Computed values

crystal & space group & method & result \\
\hline
InPS₂ & R-3m, rhombohedral & OFR2 & volume 22.4 Å³/atom \\
SbNO & I2₁2₁2₁, orthorhombic & r2SCAN+D3(BJ) & hole mass (harmonic mean over directions) 3.449 m_e \\
AgAlSiTe₄ & I-4, tetragonal & PET-OMAD-S (machine-learned potential) & shear modulus (Hill average) 19.26 GPa; Young's modulus (Hill average) 48.24 GPa; elastic constant C11 45.74 GPa; elastic constant C12 22.50 GPa; elastic constant C13 25.88 GPa; elastic constant C33 54.20 GPa \\
Au₃NiIn₂ & P3m1, trigonal & r2SCAN & density of states within about 0.2 eV of the Fermi level 0.392 states/eV per atom \\